Calculated properties

We ran PBEsol on BeCdZn2S4 (Amm2) and found that its calculated smallest direct gap is 1.949 eV.
When La6MoO12 (R-3) is calculated with LDA, the calculated smallest direct gap is 2.484 eV.